Computed values

## tetragonal Ba3 K1 O1 P1 Te1 (I4mm)
r2SCAN meta-GGA results
ΔHf: -1.8 eV/atom

## Fe2RuTe3Se3 (Pmn21)
r2SCAN+rVV10 results
volume per atom: 19 Å3/atom

## monoclinic Mn4 O8 Rb1 (Cm)
HSE06 hybrid DFT results
calculated Eg: 2.0 eV

## monoclinic Cu3 K5 O4 (P21)
Boltzmann equation in r2SCAN+U results
proportion of κ_lat due to intermode phonon tunnelling at room temperature (Boltzmann transport, r²SCAN+U): 48.03 %
κ_lat anisotropy ratio (max/min) at room temperature from BTE calculations using r2SCAN with a Hubbard U correction: 1.26
κ_lat along the lowest-conductivity axis (T = 300 K, BTE, r²SCAN+U): 0.61 W/m-K
mean phonon Γ/ω at room temperature (r2SCAN+U BTE): 6.06 %
mean phonon thermal conductivity κph at room temperature calculated using r2SCAN with a Hubbard U correction: 0.69 W/m-K

## Co3Mn5O16 (Cm)
Boltzmann equation in r2SCAN+U results
remark: without scattering by spins
κ_lat anisotropy ratio (max/min) at room temperature from BTE calculations using r2SCAN with a Hubbard U correction: 1.22
κ_lat along the lowest-conductivity axis (T = 300 K, BTE, r²SCAN+U): 32.56 W/m-K
mean phonon thermal conductivity κph at room temperature calculated using r2SCAN with a Hubbard U correction: 36.7 W/m-K

## V2O5 (P4/n)
G0W0 from r2SCAN results
remark: or more
largest principal electron effective mass (G₀W₀): 50 m0

## tetragonal Fe3 Ir3 Rh2 (P4/mmm), double counting: fixed, bands: r2scan, kelvin: 600
r2SCAN+DMFT at 600 K with a fixed double counting, paramagnetic, with an assumed rate for phonons results
paramagnetic-state electrical resistivity at 600 K from dynamical mean-field theory: 29 μΩ cm
Seebeck coefficient S of the paramagnetic phase at T = 600 K from DMFT: 0.0 μV/K

## tetragonal Ba1 Ge1 H1 Rh1 (P4/nmm)
r2SCAN meta-GGA results
ΔHf: -0.7 eV/atom